Crystal; System; Functional; Remark; Result
elementary step *SiIOC(CH3)(CHC(CH3)(O)) → *acac + *SiI over PtSi(011) (Si-terminated, cell with b < a < c); acac: acetylacetonate; r2SCAN+rVV10//rev-vdW-DF2; not checked against measurements; reaction energy (each species adsorbed separately) 0.78 eV
N-terminated ε-TaN(10-11) with one Ta atom 0.9 Å below the surface replaced by O; off-site relaxation of O; RPBE on rescaled rev-vdW-DF2 geometries; "the same calculation in rev-vdW-DF2 missed its lab check on pure metals; a host atom moved far off its site; metastable, as the impurity lies over 1 eV lower away from the site; reference state: metastable, as the impurity lies over 1 eV lower away from the site"; segregation energy (from the like site 3.3 Å deep, negative if this site is favored) -1.91 eV
otherwise H-passivated Si(001)-(2×1) surface; "band of the scissor of GeH2 bonded to two Si (one mode per cell) at the reacting site before the step Cl* + H* → HCl(g) (with one atom from each of two neighbouring top atoms that aren't dimerised (SiH-Cl and GeH-H); each site atom also has an outer H), supercell cross-section 2.4 nm²"; DFT (PBEsol); "not checked against measurements; rough, from few k-points"; infrared intensity (per cell, summed over both in-plane directions) 2.8 km/mol
reaction Co(tmeda)Cl2* + H* → Co(tmeda)Cl* + HCl* on Al/Co-terminated CoAl(110); tmeda: tetramethylethylenediamine; rev-vdW-DF2; "this method missed its lab check; only an estimate, as no saddle converged"; activation barrier from the separately adsorbed reactants 1.25 eV